Computed values

compound, symmetry, method, energy of formation [eV/atom]
tetragonal Pd9NiMg2, P4/mmm, r2SCAN, -0.30
orthorhombic ZnRh6Mn5, Immm, r2SCAN, -0.43